| formula | case | theory | remark | result |
|---|---|---|---|---|
| amorphous In-Ga oxide (In:Ga = 1:5) | O atom (neighbours Ga at 1.78 Å (which has 4 O), Ga at 1.85 Å (5 O), Ga at 2.03 Å (5 O)), defect-free, quenched sample 3, 1 eV broadening, energy scale calibrated to ZnO's measured peak | r2SCAN with a full core hole | such values missed their lab check; a learned potential made the glass | onset of the O K-edge absorption (where the cross-section reaches 0.25 Mb) 532.67 eV; centroid of the O K-edge absorption (over 528 to 548 eV) 539.01 eV; peak energy of the O K-edge absorption (1st of 4 peaks) 535.2 eV; peak energy of the O K-edge absorption (2nd of 4 peaks) 537.6 eV; peak energy of the O K-edge absorption (3rd of 4 peaks) 540.8 eV; peak energy of the O K-edge absorption (4th of 4 peaks) 545.0 eV |
| amorphous In-Ga-Zn oxide (In:Ga:Zn = 1:3:6) | O atom (neighbours Zn at 1.90 Å (which has 4 O), Zn at 1.97 Å (4 O), In at 2.11 Å (6 O)), defect-free, quenched sample 8, 1 eV broadening, energy scale calibrated to ZnO's measured peak | LAK with a full core hole on r2SCAN geometries | such values missed their lab check; a learned potential made the glass | onset of the O K-edge absorption (where the cross-section reaches 0.25 Mb) 531.46 eV; centroid of the O K-edge absorption (over 528 to 548 eV) 538.16 eV; peak energy of the O K-edge absorption (the only peak) 533.4 eV |
| amorphous mixed oxide of indium, gallium and zinc in the atomic proportions 1:4:1 | O atom (neighbours Ga at 1.88 Å (which has 4 O), Ga at 1.95 Å (5 O), Ga at 1.95 Å (4 O); 3.85 Å from the defect) at an O vacancy (charge 0; the missing O was bonded to 2 Ga and 1 Zn; nearest metals Ga at 1.5 Å, Ga at 1.6 Å, Zn at 2.7 Å, Ga at 3.0 Å and Ga at 3.5 Å), 1 eV broadening, energies calibrated against the measured ZnO peak | LAK with a full core hole on r2SCAN geometries | such values missed their lab check; a learned potential made the glass | onset of the O K-edge absorption (where the cross-section reaches 0.25 Mb) 532.78 eV; centroid of the O K-edge absorption (over 528 to 548 eV) 538.34 eV; peak energy of the O K-edge absorption (1st of 2 peaks) 534.2 eV; peak energy of the O K-edge absorption (2nd of 2 peaks) 535.9 eV |
| Ga2O3 in the amorphous phase | O atom (neighbours Ga at 1.84 Å (which has 4 O), Ga at 1.90 Å (5 O), Ga at 2.01 Å (5 O)), quenched sample no. 7, free of defects, convolved with a 1 eV broadening function, energies calibrated on the observed peak of ZnO | LAK with a full core hole on r2SCAN geometries | such values missed their lab check; a learned potential made the glass | onset of the O K-edge absorption (where the cross-section reaches 0.25 Mb) 532.17 eV; centroid of the O K-edge absorption (over 528 to 548 eV) 539.11 eV; peak energy of the O K-edge absorption (1st of 4 peaks) 533.6 eV; peak energy of the O K-edge absorption (2nd of 4 peaks) 537.0 eV; peak energy of the O K-edge absorption (3rd of 4 peaks) 539.2 eV; peak energy of the O K-edge absorption (4th of 4 peaks) 544.8 eV |
| InGaZnO4 (amorphous, low density, 4.75 g/cm³) | O atom (neighbours Ga at 1.94 Å (which has 4 O), Zn at 2.00 Å (4 O), In at 2.17 Å (5 O), In at 2.25 Å (5 O); 1.8 Å from the defect) at an O vacancy (charge +2; the missing O was bonded to 2 In and 1 Ga; nearest metals Ga at 1.7 Å, In at 2.5 Å, In at 2.7 Å, Zn at 3.1 Å and In at 3.4 Å), 1 eV broadening, energies calibrated against the measured ZnO peak | r2SCAN with half a core hole | such values missed their lab check; a learned potential made the glass | onset of the O K-edge absorption (where the cross-section reaches 0.25 Mb) 532.00 eV; centroid of the O K-edge absorption (over 528 to 548 eV) 538.86 eV; peak energy of the O K-edge absorption (1st of 3 peaks) 534.5 eV; peak energy of the O K-edge absorption (2nd of 3 peaks) 537.9 eV; peak energy of the O K-edge absorption (3rd of 3 peaks) 546.5 eV |
| a-In-Zn-O (cation ratio In:Zn = 1:3) | O atom (neighbours Zn at 1.90 Å (which has 4 O), Zn at 2.02 Å (4 O), Zn at 2.04 Å (4 O), In at 2.07 Å (5 O); 2.38 Å from the defect) at an O vacancy (charge +2; the missing O was bonded to 2 In and 2 Zn; nearest metals Zn at 2.3 Å, Zn at 2.4 Å, In at 2.5 Å, In at 2.6 Å and Zn at 2.9 Å), 1 eV broadening, energies calibrated against the measured ZnO peak | LAK with a full core hole on r2SCAN geometries | such values missed their lab check; a learned potential made the glass | onset of the O K-edge absorption (where the cross-section reaches 0.25 Mb) 531.79 eV; centroid of the O K-edge absorption (over 528 to 548 eV) 538.66 eV; peak energy of the O K-edge absorption (1st of 3 peaks) 533.1 eV; peak energy of the O K-edge absorption (2nd of 3 peaks) 535.9 eV; peak energy of the O K-edge absorption (3rd of 3 peaks) 537.9 eV |
| a-In-Zn-O (cation ratio In:Zn = 1:2) | O atom (neighbours In at 2.04 Å (which has 5 O), Zn at 2.06 Å (5 O), Zn at 2.12 Å (4 O), In at 2.13 Å (5 O)), quenched sample no. 2, free of defects, convolved with a 1 eV broadening function, energies calibrated on the observed peak of ZnO | r2SCAN with half a core hole | such values missed their lab check; a learned potential made the glass | onset of the O K-edge absorption (where the cross-section reaches 0.25 Mb) 531.66 eV; centroid of the O K-edge absorption (over 528 to 548 eV) 538.60 eV; peak energy of the O K-edge absorption (1st of 3 peaks) 533.4 eV; peak energy of the O K-edge absorption (2nd of 3 peaks) 535.2 eV; peak energy of the O K-edge absorption (3rd of 3 peaks) 542.4 eV |
| amorphous Ga-Zn oxide (Ga:Zn = 1:5) | O atom (neighbours Ga at 1.83 Å (which has 4 O), Zn at 2.00 Å (4 O), Zn at 2.01 Å (4 O), Zn at 2.30 Å (5 O)), defect-free, quenched sample 1, 1 eV broadening, energy scale calibrated to ZnO's measured peak | r2SCAN with a full core hole | such values missed their lab check; a learned potential made the glass | onset of the O K-edge absorption (where the cross-section reaches 0.25 Mb) 532.20 eV; centroid of the O K-edge absorption (over 528 to 548 eV) 538.37 eV; peak energy of the O K-edge absorption (1st of 2 peaks) 535.1 eV; peak energy of the O K-edge absorption (2nd of 2 peaks) 539.5 eV |
| a-In-Ga-O (cation ratio In:Ga = 3:1) | mean spectrum of 8 random O atoms, quenched sample no. 8, free of defects, convolved with a 1 eV broadening function, energies calibrated on the observed peak of ZnO | LAK with a full core hole on r2SCAN geometries | such values missed their lab check; a learned potential made the glass | onset of the O K-edge absorption (where the cross-section reaches 0.25 Mb) 531.65 eV; centroid of the O K-edge absorption (over 528 to 548 eV) 538.46 eV; peak energy of the O K-edge absorption (1st of 2 peaks) 533.8 eV; peak energy of the O K-edge absorption (2nd of 2 peaks) 539.1 eV |
| amorphous mixed oxide of indium, gallium and zinc in the atomic proportions 3:1:2 | O atom (neighbours Ga at 1.90 Å (which has 4 O), Zn at 1.98 Å (4 O), In at 2.13 Å (5 O); 1.72 Å from the defect) at an O vacancy (charge +2; the missing O was bonded to 3 In and 1 Ga; nearest metals Ga at 2.2 Å, In at 2.3 Å, In at 2.4 Å, In at 2.5 Å and Zn at 3.2 Å), 1 eV broadening, energies calibrated against the measured ZnO peak | r2SCAN with a full core hole | such values missed their lab check; a learned potential made the glass | onset of the O K-edge absorption (where the cross-section reaches 0.25 Mb) 532.18 eV; centroid of the O K-edge absorption (over 528 to 548 eV) 538.14 eV; peak energy of the O K-edge absorption (1st of 4 peaks) 534.8 eV; peak energy of the O K-edge absorption (2nd of 4 peaks) 537.9 eV; peak energy of the O K-edge absorption (3rd of 4 peaks) 540.0 eV; peak energy of the O K-edge absorption (4th of 4 peaks) 544.1 eV |
| a-In-Zn-O (cation ratio In:Zn = 1:1) | mean spectrum of 8 random O atoms, quenched sample no. 7, free of defects, convolved with a 1 eV broadening function, energies calibrated on the observed peak of ZnO | r2SCAN with a full core hole | such values missed their lab check; a learned potential made the glass | onset of the O K-edge absorption (where the cross-section reaches 0.25 Mb) 531.45 eV; centroid of the O K-edge absorption (over 528 to 548 eV) 538.40 eV; peak energy of the O K-edge absorption (1st of 2 peaks) 533.8 eV; peak energy of the O K-edge absorption (2nd of 2 peaks) 537.4 eV |
| a-In-Ga-O (cation ratio In:Ga = 2:1) | O atom (neighbours Ga at 1.84 Å (which has 4 O), In at 2.18 Å (6 O), In at 2.20 Å (5 O); 2.19 Å from the defect) at an O vacancy (charge +2; the missing O was bonded to 2 In and 1 Ga; nearest metals In at 2.0 Å, In at 2.1 Å, Ga at 2.4 Å, In at 2.9 Å and Ga at 3.4 Å), 1 eV broadening, energies calibrated against the measured ZnO peak | LAK with a full core hole on r2SCAN geometries | such values missed their lab check; a learned potential made the glass; includes a lasting rearrangement of the glass | onset of the O K-edge absorption (where the cross-section reaches 0.25 Mb) 531.86 eV; centroid of the O K-edge absorption (over 528 to 548 eV) 538.35 eV; peak energy of the O K-edge absorption (1st of 2 peaks) 533.6 eV; peak energy of the O K-edge absorption (2nd of 2 peaks) 536.8 eV |
| amorphous mixed oxide of indium, gallium and zinc in the atomic proportions 2:3:1 | O atom (neighbours Ga at 1.83 Å (which has 4 O), In at 2.12 Å (4 O), In at 2.13 Å (4 O); 2.69 Å from the defect) at an O vacancy (charge 0; the missing O was bonded to 3 In; nearest metals In at 1.4 Å, In at 2.1 Å, In at 2.2 Å, Ga at 3.1 Å and Zn at 3.3 Å), 1 eV broadening, energies calibrated against the measured ZnO peak | LAK with a full core hole on r2SCAN geometries | such values missed their lab check; a learned potential made the glass | onset of the O K-edge absorption (where the cross-section reaches 0.25 Mb) 531.17 eV; centroid of the O K-edge absorption (over 528 to 548 eV) 538.31 eV; peak energy of the O K-edge absorption (1st of 4 peaks) 531.9 eV; peak energy of the O K-edge absorption (2nd of 4 peaks) 534.6 eV; peak energy of the O K-edge absorption (3rd of 4 peaks) 536.2 eV; peak energy of the O K-edge absorption (4th of 4 peaks) 543.8 eV |
| a-In-Ga-O (cation ratio In:Ga = 1:2) | O atom (neighbours Ga at 1.86 Å (which has 4 O), Ga at 1.88 Å (5 O), In at 2.10 Å (5 O)), quenched sample no. 1, free of defects, convolved with a 1 eV broadening function, energies calibrated on the observed peak of ZnO | r2SCAN with half a core hole | such values missed their lab check; a learned potential made the glass | onset of the O K-edge absorption (where the cross-section reaches 0.25 Mb) 531.88 eV; centroid of the O K-edge absorption (over 528 to 548 eV) 539.35 eV; peak energy of the O K-edge absorption (1st of 3 peaks) 534.2 eV; peak energy of the O K-edge absorption (2nd of 3 peaks) 536.0 eV; peak energy of the O K-edge absorption (3rd of 3 peaks) 541.9 eV |
| a-Ga-Zn-O (cation ratio Ga:Zn = 1:2) | O atom (neighbours Zn at 1.91 Å (which has 4 O), Zn at 1.96 Å (3 O), Zn at 2.00 Å (4 O), Zn at 2.14 Å (4 O); 2.91 Å from the defect) at an O vacancy (charge +2; the missing O was bonded to 3 Zn; nearest metals Zn at 1.8 Å, Zn at 1.9 Å, Ga at 3.0 Å, Ga at 3.1 Å and Ga at 3.2 Å), 1 eV broadening, energies calibrated against the measured ZnO peak | LAK with a full core hole on r2SCAN geometries | such values missed their lab check; a learned potential made the glass; includes a lasting rearrangement of the glass | onset of the O K-edge absorption (where the cross-section reaches 0.25 Mb) 531.81 eV; centroid of the O K-edge absorption (over 528 to 548 eV) 538.57 eV; peak energy of the O K-edge absorption (1st of 4 peaks) 534.2 eV; peak energy of the O K-edge absorption (2nd of 4 peaks) 537.9 eV; peak energy of the O K-edge absorption (3rd of 4 peaks) 541.9 eV; peak energy of the O K-edge absorption (4th of 4 peaks) 544.7 eV |
| a-In-Zn-O (cation ratio In:Zn = 1:5) | O atom (neighbours Zn at 2.04 Å (which has 4 O), Zn at 2.06 Å (4 O), Zn at 2.07 Å (4 O), In at 2.36 Å (6 O), In at 2.52 Å (6 O)), quenched sample no. 5, free of defects, convolved with a 1 eV broadening function, energies calibrated on the observed peak of ZnO | LAK with a full core hole on r2SCAN geometries | such values missed their lab check; a learned potential made the glass | onset of the O K-edge absorption (where the cross-section reaches 0.25 Mb) 531.66 eV; centroid of the O K-edge absorption (over 528 to 548 eV) 538.02 eV; peak energy of the O K-edge absorption (1st of 2 peaks) 533.3 eV; peak energy of the O K-edge absorption (2nd of 2 peaks) 537.4 eV |